Pt5Pb3 (Cmmm), on the lattice of Rh5Pb3
functional: DFT-PBEsol
lowest q = 0 optical phonon frequency ν_opt (minus sign if imaginary): -36.87 cm-1

Ta2PtAg3 intermetallic (R-3m, #166)
functional: PET-MAD-S 1.6 (machine-learned potential)
lowest q = 0 optical phonon frequency ν_opt (minus sign if imaginary): -56.14 cm-1

LaV2Si2C (P4/mmm, #123)
functional: DFT-PBEsol
lowest q = 0 optical phonon frequency ν_opt (minus sign if imaginary): 160.3 cm-1
phonon-limited in-plane resistivity ρab at room temperature: 27.03 μΩ-cm
c-axis resistivity due to electron-phonon scattering at room temperature: 52.52 μΩ-cm
EPC constant λ: 0.263
mean free path le of conduction electrons at room temperature: 6.202 nm

B2PAs (I-42d, #122), uniaxial [110] strain of -1.5%
functional: DFT-PBEsol
lowest q = 0 optical phonon frequency ν_opt (minus sign if imaginary): 212.7 cm-1

ordered KMgP0.5Sb0.5 (P4mm, #99)
functional: DFT-PBEsol
lowest q = 0 optical phonon frequency ν_opt (minus sign if imaginary): 85.00 cm-1

Cu2ZnSiS4 (Pc), -1.5% biaxial strain in the (001) plane
functional: DFT (r2SCAN)
lowest q = 0 optical phonon frequency ν_opt (minus sign if imaginary): 67.61 cm-1
average ε∞: 6.753
isotropically averaged refractive index n(λ → ∞): 2.599

TaMo3 intermetallic (Immm, #71), +3% shear deformation between [010] and [001]
functional: DFT-PBEsol
lowest q = 0 optical phonon frequency ν_opt (minus sign if imaginary): 165.3 cm-1

SrAl2O4 (P21)
functional: DFT (r2SCAN)
lowest q = 0 optical phonon frequency ν_opt (minus sign if imaginary): 71.15 cm-1
average ε∞: 2.754
isotropically averaged refractive index n(λ → ∞): 1.659
measured: refractive index 1.649 (at 589 nm, least principal value)

RbSnSb (R3m)
functional: DFT (r2SCAN)
lowest q = 0 optical phonon frequency ν_opt (minus sign if imaginary): 59.23 cm-1
lattice thermal conductivity (κxx + κyy + κzz)/3 at room temperature: 2.573 W/(m K)
κL perpendicular to c at room temperature: 2.864 W/(m K)
c-axis κ_lat at room temperature: 1.991 W/(m K)
average κL at room temperature (isotopically pure): 2.615 W/(m K)

ZrTa2W3 intermetallic (P4/mmm, #123)
functional: SevenNet-0 (machine-learned potential)
lowest q = 0 optical phonon frequency ν_opt (minus sign if imaginary): 62.16 cm-1

ordered Hf0.75Ti0.25RhBi (P-43m, #215)
functional: DFT (r2SCAN)
lowest q = 0 optical phonon frequency ν_opt (minus sign if imaginary): 70.18 cm-1

cadmium lead tin telluride (CdPb2SnTe4) (P2/m, #10)
functional: PET-MAD-S 1.6 (machine-learned potential)
lowest q = 0 optical phonon frequency ν_opt (minus sign if imaginary): 14.63 cm-1

Ga3AlPN3 (Pm, #6), uniaxial [100] strain of +1.6%
functional: DFT-PBEsol
lowest q = 0 optical phonon frequency ν_opt (minus sign if imaginary): 93.50 cm-1

ordered Cd0.75Mg0.25S0.75Te0.25 (R3m, #160)
functional: hybrid DFT (HSE06)
lowest q = 0 optical phonon frequency ν_opt (minus sign if imaginary): 50.96 cm-1

In4PN2Sb (P-4m2)
functional: DFT (r2SCAN)
lowest q = 0 optical phonon frequency ν_opt (minus sign if imaginary): 36.02 cm-1

Al3P2Bi (P-4m2)
functional: DFT-PBEsol
lowest q = 0 optical phonon frequency ν_opt (minus sign if imaginary): 26.33 cm-1
lattice thermal conductivity (κxx + κyy + κzz)/3 at room temperature: 9.034 W/(m K)
κL perpendicular to c at room temperature: 12.42 W/(m K)
c-axis κ_lat at room temperature: 2.255 W/(m K)
average κL at room temperature (isotopically pure): 9.034 W/(m K)

Zr5Ru3 (P4/mmm), -2.25% uniaxial strain along [110]
functional: DFT-PBEsol
lowest q = 0 optical phonon frequency ν_opt (minus sign if imaginary): 60.23 cm-1

Ag4LaY intermetallic (F-43m, #216)
functional: DFT (r2SCAN)
lowest q = 0 optical phonon frequency ν_opt (minus sign if imaginary): 61.53 cm-1

ordered Sr0.5Ca0.5LiSn (P-3m1, #164)
functional: hybrid DFT (HSE06)
lowest q = 0 optical phonon frequency ν_opt (minus sign if imaginary): 66.48 cm-1

Ta3Tl intermetallic (P4/mmm, #123), at 4.5 GPa
functional: DFT (LDA)
lowest q = 0 optical phonon frequency ν_opt (minus sign if imaginary): 113.7 cm-1

TaNi5 (P-62m)
functional: hybrid DFT (HSE06)
lowest q = 0 optical phonon frequency ν_opt (minus sign if imaginary): 129.8 cm-1

LaRu2Ga3 intermetallic (P6/mmm, #191)
functional: PET-MAD-S 1.6 (machine-learned potential)
lowest q = 0 optical phonon frequency ν_opt (minus sign if imaginary): 92.79 cm-1

Mg2Rh3In intermetallic (Cmmm, #65)
functional: DFT-PBEsol
lowest q = 0 optical phonon frequency ν_opt (minus sign if imaginary): 79.41 cm-1

SrInBi intermetallic (P3m1, #156)
functional: DFT-PBEsol
lowest q = 0 optical phonon frequency ν_opt (minus sign if imaginary): 89.66 cm-1
lattice thermal conductivity (κxx + κyy + κzz)/3 at room temperature: 2.264 W/(m K)
κL perpendicular to c at room temperature: 2.433 W/(m K)
c-axis κ_lat at room temperature: 1.923 W/(m K)
average κL at room temperature (isotopically pure): 2.265 W/(m K)